Computed values

When CoPtSe$_4$ (No. 10) is calculated with r2SCAN+rVV10, the shortest distance from Co to its first shell of neighbours is 2.371 Å and the longest distance from Co to its first shell of neighbours is 2.384 Å.